r²SCAN predicts that Pd16B3 (C2/c) has a formation energy from the elements of -0.22 eV atom⁻¹.

r²SCAN predicts that Be4Pd2Se5S (P-4m2) (temperature: 300) has a c-axis phonon thermal conductivity κph at T = 300 K (Boltzmann transport equation, r²SCAN meta-GGA) of 7.60 W/(m·K).